Computed values

wurtzite aluminium nitride, complex formed by an Al vacancy defect and Al-site Ge, charge 0, spin 1, about C1 symmetry, nucleus: Al with 4 N at 1.87 to 1.89 Å, 1.87 Å from the atom with the most spin, the lower in isotropic coupling's size of 2 such | HSE06 hybrid DFT | e²qQ/h of ²⁷Al -2.98 MHz | EFG asymmetry parameter η 0.82 | ∫(ρ↑ − ρ↓) dV over the atom's Voronoi cell 0.001 electrons | s-orbital spin population in the atom's PAW sphere -0.003 electrons | spin-up minus spin-down p occupation in the atom's PAW sphere -0.005 electrons | integrated d spin density inside the atomic PAW sphere 0.005 electrons